First-principles data

We ran HSE06-D3//r2SCAN+rVV10 on CH4 on β-Si3N4(0001) with 6.0 Cl and 6.0 NH per nm² (molecularly adsorbed at 0.67 per nm²) (remark: not checked against measurements) and found that its binding energy to the surface (negative if bound) is -0.13 eV.

We ran harmonic transition-state theory on optB88-vdW//rev-vdW-DF2 on AlH(CH3)2(ads) → Al(CH3)2(ads) + H(ads) on Al/Cu-terminated θ-CuAl2(101) (remark: the same calculation in rev-vdW-DF2 missed its lab check on barriers; it probably has a faster way to split) and found that its decadic logarithm of the forward rate coefficient in s⁻¹ at 200 °C is 12.4, its decadic logarithm of the forward rate coefficient in s⁻¹ at 300 °C is 12.7, its decadic logarithm of the forward rate coefficient in s⁻¹ at 400 °C is 12.8, its 300 °C reverse rate constant per site at unit coverages, log10(k/s⁻¹) is 11.1 and its common logarithm of the reaction probability per molecule striking the surface from the gas at 300 °C is 0.0.

We ran PW6B95-D3(BJ)//ωB97X-D3(BJ) on the reaction of Mo(NH2)2F4 with NH3 to form Mo(NH2)3F3 and HF in the gas phase (remark: the same calculation in ωB97M-V missed its lab check on activation energies) and found that its enthalpy barrier at 298 K with respect to the free reactants on the singlet potential energy surface is 50.0 kJ mol⁻¹.

When Co2PdSe12Ta4 [C2/m, no. 12] (r²SCAN geometry, b < a < c setting) is calculated with r2SCAN + Boltzmann transport with a constant mean free path (remark: this method missed its lab check; without dispersion, so weakly bound layers or chains may lie too far apart; its Fermi surface is small, so slight doping could change this greatly; may not be converged; the bands' parts of the mean Hall coefficient nearly cancel, so unequal scattering could change even its sign; so anisotropic that a polycrystal's value can lie far from the mean; numerically unsure, as it hardly conducts in one direction), the apparent carrier conc. n_Hall at 295 K (from magnitude of avg. RH) is 0.0755 ×10²² cm⁻³.

When Ge_Hf near the a-HfO2/a-SiO2 interface (site in the amorphous HfO2 film, 0.1 Å off interface 2, CN = 7 (O)) is calculated with r²SCAN (remark: one site in one model; a metastable level in HSE06; the same calculation in HSE06 missed its lab check), the 0/-1 trap level above the valence band edge of amorphous HfO2 is 2.70 eV.

We ran RPBE//rev-vdW-DF2 on atomic H adsorbed on Al-terminated RuAl(100) precovered with 2.5 acac per nm² (1.61 nm² cell, acac: acetylacetonate) (remark: the same calculation in rev-vdW-DF2 missed its lab check on clean surfaces) and found that its energy of formation from H2(g) is -0.27 eV.

When the recoil ejection of O from the surface of cristobalite (α) SiO2(101) holding 4.9 OCH3 per nm² (O atom 3.31 Å below the topmost atom, with 2 O-Si bonds to the surface, 12.02 eV recoil along the outward surface normal, 1.63 nm² cell, 0 K, single trajectory) is calculated with r2SCAN molecular dynamics, the maximum attractive force on the departing O atom is 8.16 eV/Å, the upward shift of the oxygen atom where the force is largest is 0.98 Å, the outgoing angle θ_out measured from the normal as the O gets clear of the surface is 21 degrees, the lateral KE of the ejected O as it comes clear is 0.07 eV, the Ek(slab) when the O gets clear of the surface is 1.32 eV and the maximum displacement magnitude among slab atoms when the O recoil has just cleared the surface is 2.52 Å.

When an O atom (bonded to 2 In and 2 Zn; 3.64 Å from the defect) (the lower in shift of 2 such) at an O vacancy with one H 3.2 Å away (charge -1; as H on metal; the missing O was bonded to 1 In, 1 Ga and 1 Zn; the metals nearest to the vacant site are In at 1.7 Å, In at 2.0 Å, In at 2.3 Å, Zn at 2.3 Å and Zn at 3.7 Å) in amorphous In-Ga-Zn-O (In:Ga:Zn = 5:1:6) is calculated with r²SCAN (remark: not checked against measurements; a learned potential made the glass; the structure isn't a minimum in HSE06; metals trap two of the electrons, and in HSE06 such forms are almost never as stable as charge +1; without the cell's charged background, about 0.2 eV higher per unit of positive charge; with the core hole its sign may differ), the O 1s binding energy shift in the initial-state approximation, relative to the O mean in the pristine film is 0.17 eV and the initial-state O 1s core-level shift (CLS) from the same atom's binding energy in the pristine structure is -0.01 eV.